Na14Mg2Te9 (P-3), Sb on Te's site, site 6g at 0.05 0.69 0.66, in the growth that favours it most by r2SCAN+rVV10 with HSE06 band edges => defect formation energy E^f for a mid-gap Fermi level 1.26 eV
ordered W0.5Mo0.5S2 (P-3m1), V_{Mo}, optimal growth conditions for forming the defect by r2SCAN+rVV10 with HSE06 band edges => defect formation energy E^f for a mid-gap Fermi level 4.09 eV